crystal & space group & method & remark & energy of mixing from Hg3Zn3Se2Te4 and Hg3Cd3Se2Te4 in the Pmm2 structure [meV/atom] \\
\hline
Hg$_{6}$ZnCd$_{5}$Se$_{4}$Te$_{8}$ & Fmm2 & SOGGA & doubtful: it includes the strain energy of another functional's geometry & 0.233 \\